DFT results

Q: What does r²SCAN with semicore states give for a Ga atom (bonded to 4 O at 1.83 to 1.90 Å) (the 2nd highest in coupling of 4 such) in amorphous InGaZnO4 of low density (5.53 g/cm³) (defect-free, quenched sample 2) (remark: such values missed their lab check; a learned potential made the glass)?
A: The nuclear quadrupole coupling constant C_Q of ⁷¹Ga is 21.7 MHz.